Simulation summary

## BaSr2Ag12 (Fmmm)
MACE-MPA-0 (machine-learned potential) results
isotropic shear modulus μ (Hill approximation): 9.40 GPa
aggregate Young's modulus Y (VRH): 26.25 GPa
frequency of the highest optical mode at Γ in the computed cell: 161.3 1/cm
mixing energy relative to SrAg4 and BaAg4 in the I4/mmm structure: 3.355 meV atom⁻¹
Poisson's ratio νH in the Hill approximation: 0.397
longitudinal sound velocity vl (polycrystalline): 2.766 km s⁻¹

## monoclinic Zn3Cd3S2SeTe3 (Cm)
Stillinger-Weber (force field) results
isotropic shear modulus μ (Hill approximation): 28.94 GPa
aggregate Young's modulus Y (VRH): 75.06 GPa
frequency of the highest optical mode at Γ in the computed cell: 411.4 1/cm
mixing energy relative to Cd6S2SeTe3 and Zn6S2SeTe3 in the Cm structure: -4.810 meV atom⁻¹
Poisson's ratio νH in the Hill approximation: 0.297
longitudinal sound velocity vl (polycrystalline): 4.294 km s⁻¹

## cubic Sc2Ir6B (Fm-3m)
PET-OMat-S (machine-learned potential) results
isotropic shear modulus μ (Hill approximation): 129.7 GPa
aggregate Young's modulus Y (VRH): 330.5 GPa
C11: 394.6 GPa
C12: 168.4 GPa
C44: 142.1 GPa
Poisson's ratio νH in the Hill approximation: 0.274

## monoclinic ordered Zn0.5Hg0.5Se (Cm)
PBEsol results
isotropic shear modulus μ (Hill approximation): 19.17 GPa
aggregate Young's modulus Y (VRH): 51.66 GPa
frequency of the highest optical mode at Γ in the computed cell: 208.4 1/cm
mixing energy relative to ZnSe and HgSe in the P63mc structure: 20.39 meV atom⁻¹
Poisson's ratio νH in the Hill approximation: 0.347
longitudinal sound velocity vl (polycrystalline): 3.442 km s⁻¹